With r²SCAN, we obtain for ScAl4Sb5 (I-4) an ω_max(Γ) of the simulation cell of 302.6 cm⁻¹.
Calculations on AlB2-type manganese diboride (+3.38% shear deformation between [0001] and [11-20]) with GGA-PBEsol yield an electronic density of states near the Fermi level (within about 0.4 eV) of 0.273 states/eV per atom, an ω_max(Γ) of the simulation cell of 903.3 cm⁻¹, a strain energy E_s of 4.071 meV/atom and a shear stress component of 5.208 GPa.
With r²SCANh, we obtain for In3Al2As5 (R3m) (P = 1 GPa) a calculated band gap E_g of 1.26 eV.
Calculations on KMoCl6 (R-3) with GGA-PBEsol yield a volume per atom of 28.0 Å³/atom.
Calculations on WTi2C2Si (P63/mmc) with PET-OMat-S (machine-learned potential) yield a bulk modulus B of 207 GPa.
With evGW@r²SCAN, we obtain for BaPdO3 (P63mc) a calculated minimum direct band gap of 4.067 eV.
With GGA-PBEsol, we obtain for SrMg4SO4 (C2/m) a CBM effective mass of 0.30 m_0.
Calculations on Mg3Zn2Ag3 (P-62m) with AM05 yield an electronic density of states near the Fermi level (within about 0.2 eV) of 0.310 states/eV per atom.